ScHfZnCd (space group P4mm)
functional: r2SCAN meta-GGA
basal-plane ρe-ph at 300 K: 44.85 μΩ·cm
c-axis ρe-ph at 300 K: 50.30 μΩ·cm
λe-ph: 0.372
electronic MFP λe (T = 300 K): 4.270 nm

Cu2MgSiS4 (space group I-42m, tetragonal)
functional: r2SCAN meta-GGA
G_Hill: 32.61 GPa
E_VRH: 86.34 GPa
elastic modulus C11: 114.0 GPa
elastic modulus C12: 72.26 GPa
elastic modulus C13: 66.06 GPa

ordered In0.25Ga0.75P (space group P3m1, trigonal), -3.6% biaxial strain in the (10-10) plane
functional: r2SCAN meta-GGA
computed energy band gap: 0.80 eV

ordered Mg0.4Zn0.6O (space group Cm, monoclinic)
functional: evGW@r2SCAN
computed smallest direct gap: 4.403 eV
experiment: Mg0.4Zn0.6O (alloy, wurtzite, P63mc): optical gap = 4.35 eV (film, 298 K, approximate, excitonic absorption edge, barrier layers, optical transmittance)

In5PAs2Sb2 (space group C2/m, monoclinic)
functional: DFT-LDA
remark: doubtful: it includes the strain energy of another functional's geometry
heat of formation: -0.02 eV per atom

BaSrPtZn (space group R3m, rhombohedral)
functional: DFT (PBEsol)
computed energy band gap: 0.00 eV

Mg2HgZn2Se5 (space group R3m, rhombohedral), +2% uniaxial strain along [11-20]
functional: HSE06 hybrid DFT
computed energy band gap: 1.42 eV

NaSbTe2 (space group P4mm, tetragonal)
functional: HSE06 hybrid DFT
heat of formation: -0.47 eV per atom